Calculated properties

1. a Ge dangling bond (backed by three Ge) near the interface of GeO2 on Ge(001), 1.5 Å into the Ge from interface 2, total charge 0, reaction: Ge-H + H2O → Ge-OH + H2: HISS (remark: one path at one site in one model; the products have a lower arrangement; not checked against measurements) energy of the final state relative to the neutral passivated site alone and H2O in the gas 0.42 eV
2. near-interface Si dangling-bond defect backed by one Si and two O in SiO2 on Si(001) (model 2), 0.9 Å into the amorphous SiO2 from interface 1, total charge 0, reaction: Si-F + H2O → Si-OH + HF: r²SCAN (remark: one path at one site in one model; the products have a lower arrangement; not checked against measurements) energy of the final state relative to the neutral passivated site alone and H2O in the gas 0.17 eV